Simulation summary

ScTaO4 (P-1), +0.5% [100] uniaxial strain / HSEsol / theoretical band gap Eg: 4.92 eV
TiO2-II, +0.8% [001] uniaxial strain / MACE-MPA-0 (machine-learned potential) (remark: without LO-TO splitting) / maximum zone-center phonon frequency (no LO-TO splitting): 790 cm-1 [experiment: unstrained TiO2 (rutile, P42/mnm): highest zone-centre phonon = 24.78 THz (B2g mode, Raman scattering)]
InGa5N6 (P31m), -2% (10-10) biaxial strain / PBEsol / conduction-band effective mass: 0.15 mₑ
FePd3 (Pm-3m), at the lattice parameters of FeCo3 / PET-OMat-S (machine-learned potential) / lowest optical phonon frequency at Γ (imaginary shown as negative): 233.8 cm-1
W3ReFe8 (P3m1) / r2SCAN / total magnetic moment per atom: 1.61 μB/atom
BaBrI, nanosheet / SevenNet-l3i5 (machine-learned potential) / mean 2D Young's modulus: 7.57 N/m
GeSi2N4 (Pm), -2.25% (010) biaxial strain / AM05 / theoretical direct band gap: 3.686 eV
B2 ZnY (Pm-3m) / PBEsol / D(E) averaged from about 0.2 eV below to about 0.2 eV above EF: 1.142 states/eV per atom / average electron speed at the Fermi level: 2.912 10⁵ m/s / directionally averaged bare plasma frequency: 4.132 eV / direction-averaged ρλ: 10.25 10⁻¹⁶ Ω m²
thortveitite-type In2Si2O7, under 12 GPa pressure / PBEsol / theoretical direct band gap: 3.316 eV
ZrSnPtSe6 (R3), -0.8% (0001) biaxial strain / rev-vdW-DF2 / strain energy Es: 0.962 meV atom⁻¹ / half-trace of the in-plane stress tensor (compression negative): -0.760 GPa
2H-WSe2, -2.25% (0001) biaxial strain / LDA / theoretical direct band gap: 1.629 eV [experiment: unstrained WSe2 (2H, P63/mmc): smallest direct gap = 1.73 eV]
FeB-type TiSi / LDA / mean atomic volume: 14.1 Å^3/atom
ZrSSe (P3m1) / LDA / formation energy: -1.54 eV per atom
ScRuCd2 (Fm-3m), at the lattice parameters of ScRuGa2 / r2SCAN / D(E) averaged from about 0.2 eV below to about 0.2 eV above EF: 0.947 states/eV per atom / average electron speed at the Fermi level: 3.694 10⁵ m/s
La2FeAlO6 (P4/mmm) / r2SCAN (remark: doubtful) / total magnetic moment per atom: 0.43 μB/atom
Si2CO6 (C222) / PBEsol / formation energy: -2.18 eV per atom